{"compound": "tetragonal MgZn4O5", "space_group": "I-4, no. 82", "system": "(001) in-plane biaxial strain of +1%", "method": "GGA-PBEsol", "me* [m_0]": 0.19}
{"compound": "orthorhombic Li3PSeS3", "space_group": "Ama2, no. 40", "method": "DFT-LDA", "remark": "doubtful", "me* [m_0]": 1.02}
{"compound": "monoclinic LaY2LuO6", "space_group": "Cm, no. 8", "system": "+1.5% biaxial strain in (100), no Poisson relaxation", "method": "GGA-PBE", "me* [m_0]": 1.28}
{"compound": "tetragonal WMoO6", "space_group": "P4cc, no. 103", "system": "(110) in-plane biaxial strain of +2%", "method": "GGA-PBEsol", "remark": "doubtful", "me* [m_0]": 0.28}
{"compound": "orthorhombic ZnInAlO4", "space_group": "Imma, no. 74", "method": "r²SCAN", "me* [m_0]": 0.28}
{"compound": "GeY2S4", "space_group": "I-4m2", "method": "GGA-PBE", "me* [m_0]": 0.38}
{"compound": "monoclinic Ge3Si3N8", "space_group": "Cc, no. 9", "system": "(100) in-plane biaxial strain of +2%", "method": "optB86b-vdW", "me* [m_0]": 0.36}
{"compound": "monoclinic palladium(II) bromide (PdBr2)", "space_group": "C2/c, no. 15", "system": "strained +1.2% in shear between [001] and [010]", "method": "PBE+D3(BJ)", "me* [m_0]": 0.59}